Q: What does DFT (r2SCAN) give for CaRh3Ga2 intermetallic [No. 191]?
A: The width of hyperbolic range is 0.00 eV and the mean interband ε2 from 800 to 2500 nm is 38.

Q: What does r2SCAN+rVV10 give for Ba2Hg [I4/mmm]?
A: The width of hyperbolic range is 0.00 eV and the mean interband ε2 from 800 to 2500 nm is 22.